Task: estimate the r²SCAN+rVV10 result for the reaction O-B(OEt)2* + H2O → O-B(OH)(OEt)* + EtOH (co-reactant's ligand exchange; following O-H* + B(OEt)3 → O-B(OEt)2* + EtOH; the grafted B is bonded to one O of the surface) on α-cristobalite SiO2(101) with 4.9 single silanols per nm² (1.63 nm² cell).
Answer: change in zero-point energy from the adsorbed initial state to the transition state -0.12 eV, ZPE(TS) − ZPE(separated reactants) 0.01 eV, ZPE correction to the pre-reaction adsorption energy 0.12 eV and ZPE correction to the reaction energy from separated reactants to separated products 0.08 eV